First-principles data

* gaseous C6F5, name: pentafluorophenyl radical: binary-encounter-Bethe (BEB) theory on G0W0 levels//ωB97X-D3(BJ) (remark: not checked against measurements) electron energy at the peak of the ionization cross section 102 eV